Calculated properties

At the r2SCAN+U+rVV10 level, orthorhombic ordered K0.5Li0.5MnO2 (space group Pmn21) shows a formation energy of -2.05 eV per atom.
According to r2SCAN+D4, monoclinic MoO3·2H2O (space group Cm) has a formation energy of -1.45 eV per atom. Experimentally, MoO3(H2O)2 (sidwillite, P21/c) has a formation enthalpy of -1387 kJ/mol (298 K).
At the PBE0 level, orthorhombic BaHfF6 (space group Cmme) shows a formation energy of -4.05 eV per atom.
At the r2SCAN level, Sb3O4Cl (space group P2/c) shows a formation energy of -1.37 eV per atom.
According to r2SCAN, orthorhombic Cm3Pd2Ga5Al4 (space group Amm2) has a formation energy of -0.57 eV per atom.
At the r2SCAN level, cubic Dy4Os7Sn6 (space group Im-3m) shows a formation energy of -0.21 eV per atom.
At the optB86b-vdW level, trigonal K2SeBr6 (space group P-3) shows a formation energy of -0.90 eV per atom.
At the r2SCAN level, Lu2Sn3Ge (space group Pmma) shows a formation energy of -0.52 eV per atom.
According to r2SCAN, KAuSb (space group P63/mmc) has a formation energy of -0.45 eV per atom.
According to r2SCAN, rhombohedral ordered K0.4Na0.6VO2 (space group R-3m) has a formation energy of -2.34 eV per atom.
According to r2SCAN, orthorhombic Sr3AgFe2O8 (space group Pmm2) has a formation energy of -2.08 eV per atom.
At the r2SCAN level, rhombohedral Ti3O (space group R-3c) shows a formation energy of -1.52 eV per atom.